orthorhombic NbRuIrCu (Pmmm), (001) plane strained biaxially by +2.4% | revTPSS | N(E) within ~0.2 eV of E_F 0.907 states/eV per atom | mean magnitude of the group velocity on the Fermi surface 2.981 10⁵ m/s | E(ε) − E(0) 17.49 meV per atom | average in-plane stress (tensile positive) 8.236 GPa
tetragonal FeRu₄In₅ (P4/mmm), external pressure of 5 GPa | AM05 | N(E) within ~0.2 eV of E_F 1.096 states/eV per atom | spin polarization around the Fermi energy -27.09 % | largest local magnetic moment (spin contribution) 2.019 Bohr magnetons
orthorhombic NiMo₅ (Cmmm) | GAM | N(E) within ~0.2 eV of E_F 1.291 states/eV per atom
orthorhombic Ti₃MoPb₂ (Cmmm) | r²SCAN | N(E) within ~0.2 eV of E_F 0.803 states/eV per atom | G_H 49.64 GPa | Young's modulus E in the Hill approximation 131.5 GPa | Poisson's ratio from the Hill-averaged bulk and shear moduli 0.324 | aggregate compressional wave velocity V_P 4.424 km/s | polycrystalline shear wave velocity 2.256 km/s
Zn7Cu (Fmmm) | optB88-vdW (remark: doubtful: the k-mesh, or the interpolation on it, may be too coarse) | N(E) within ~0.2 eV of E_F 0.299 states/eV per atom
monoclinic WP₄ (C2/c) | r²SCAN | N(E) within ~0.2 eV of E_F 0.086 states/eV per atom
L12 TiPt₃, +1% [001] uniaxial strain | optB88-vdW (remark: doubtful) | N(E) within ~0.2 eV of E_F 0.544 states/eV per atom
Zr2Ti2Zn (Cmmm), on the lattice of Zr2Ti2Ag | r²SCAN | N(E) within ~0.2 eV of E_F 1.161 states/eV per atom | G_H 36.20 GPa | Young's modulus E in the Hill approximation 95.92 GPa | Poisson's ratio from the Hill-averaged bulk and shear moduli 0.325 | aggregate compressional wave velocity V_P 4.892 km/s | polycrystalline shear wave velocity 2.492 km/s
trigonal PtIrNi (P3m1), using the PtCoNi cell parameters | GGA-PBEsol | N(E) within ~0.2 eV of E_F 1.560 states/eV per atom
Ti3NbCu2 (P4/mmm), +2.4% biaxial strain in the (100) plane, other dimensions held | vdW-DF-C09 | N(E) within ~0.2 eV of E_F 1.529 states/eV per atom
VWSiC3 (P3m1) | BLYP | N(E) within ~0.2 eV of E_F 0.463 states/eV per atom
FeIr8 (I4/mmm), +3% biaxial strain in the (001) plane | GGA-PBEsol | N(E) within ~0.2 eV of E_F 0.994 states/eV per atom | spin polarization around the Fermi energy 13.54 % | largest local magnetic moment (spin contribution) 2.351 Bohr magnetons | E(ε) − E(0) 43.55 meV per atom | average in-plane stress (tensile positive) 15.92 GPa
monoclinic Zr₄PbSiN₂ (P2/m) | HSE | N(E) within ~0.2 eV of E_F 0.318 states/eV per atom | G_H 72.15 GPa | Young's modulus E in the Hill approximation 187.0 GPa | Poisson's ratio from the Hill-averaged bulk and shear moduli 0.296 | aggregate compressional wave velocity V_P 5.654 km/s | polycrystalline shear wave velocity 3.044 km/s
rhombohedral Pd₆Se (R-3m), using the Pd₆Te cell parameters | mBEEF | N(E) within ~0.2 eV of E_F 0.754 states/eV per atom
trigonal Ru₂AgCu₅ (P3m1), +3% strain along [0001], no Poisson relaxation | r²SCAN | N(E) within ~0.2 eV of E_F 0.746 states/eV per atom | E(ε) − E(0) 8.882 meV per atom | applied uniaxial stress (σ > 0 for tension) 7.296 GPa
CdNbPt2 (P4/mmm), on the lattice of MgNbPt2 | SCAN+rVV10 | N(E) within ~0.2 eV of E_F 0.377 states/eV per atom
orthorhombic Mn₂Ni₄PtPd (Pmmm), (001) plane strained biaxially by +0.75% | HSE | N(E) within ~0.2 eV of E_F 0.306 states/eV per atom | spin polarization around the Fermi energy -13.28 % | largest local magnetic moment (spin contribution) 4.232 Bohr magnetons | E(ε) − E(0) 0.320 meV per atom | average in-plane stress (tensile positive) -0.698 GPa
Pt4HgCu5 (P4/mmm) | OFR2 | N(E) within ~0.2 eV of E_F 0.660 states/eV per atom
orthorhombic LaLu₅IrTe₂ (Amm2) | r²SCAN | N(E) within ~0.2 eV of E_F 0.733 states/eV per atom
tetragonal YZrCo₂ (P4/mmm) | MS0 | N(E) within ~0.2 eV of E_F 0.473 states/eV per atom | mean magnitude of the group velocity on the Fermi surface 5.565 10⁵ m/s | spin polarization around the Fermi energy 36.55 % | largest local magnetic moment (spin contribution) 1.315 Bohr magnetons
tetragonal Fe₃Pt₂ (I4/mmm), using the Fe₃Co₂ cell parameters | r2SCAN+rVV10 | N(E) within ~0.2 eV of E_F 0.708 states/eV per atom | spin polarization around the Fermi energy -17.22 % | largest local magnetic moment (spin contribution) 2.748 Bohr magnetons
Ta3WC4 (Pm-3m) | r²SCAN | N(E) within ~0.2 eV of E_F 0.343 states/eV per atom
MnP-type MoAs, [001]–[010] shear strain: +2.25% | HSE | N(E) within ~0.2 eV of E_F 0.354 states/eV per atom | E(ε) − E(0) 2.130 meV per atom | shear stress τ 1.798 GPa
tetragonal CoRhNi₄Zn₂C₂ (I4/mmm) | rev-vdW-DF2 | N(E) within ~0.2 eV of E_F 0.718 states/eV per atom
SnZrSe4 (C2/m) | revTPSS | N(E) within ~0.2 eV of E_F 0.267 states/eV per atom
cubic ZrRuFeAl (F-43m) | TM | N(E) within ~0.2 eV of E_F 0.977 states/eV per atom | mean magnitude of the group velocity on the Fermi surface 2.504 10⁵ m/s | spin polarization around the Fermi energy -61.55 % | largest local magnetic moment (spin contribution) 0.723 Bohr magnetons
rhombohedral In₄AlPSb₄ (R3m) | GGA-PBEsol | N(E) within ~0.2 eV of E_F 0.048 states/eV per atom | G_H 21.66 GPa | Young's modulus E in the Hill approximation 56.38 GPa | elastic modulus C11 77.46 GPa | elastic modulus C12 33.28 GPa | elastic modulus C13 28.48 GPa
trigonal Hf₂TiSSe₅ (P3m1), (0001) plane strained biaxially by +1.5% | LDA+SOC | N(E) within ~0.2 eV of E_F 0.160 states/eV per atom
orthorhombic Sc₄Te₃Se (Cmmm) | SCAN | N(E) within ~0.2 eV of E_F 0.619 states/eV per atom
tetragonal MoPt₄Ni₃ (I4/mmm) | GAM | N(E) within ~0.2 eV of E_F 1.364 states/eV per atom
tetragonal ZrMnNi₆ (P4/mmm) | GGA-PBEsol | N(E) within ~0.2 eV of E_F 0.859 states/eV per atom | spin polarization around the Fermi energy -10.42 % | G_H 89.51 GPa | Young's modulus E in the Hill approximation 233.2 GPa | elastic modulus C11 332.5 GPa | elastic modulus C12 102.3 GPa
Pb2CGe (R3m), -0.75% uniaxial strain along [0001] | r2SCAN+rVV10 | N(E) within ~0.2 eV of E_F 0.214 states/eV per atom | mean magnitude of the group velocity on the Fermi surface 5.772 10⁵ m/s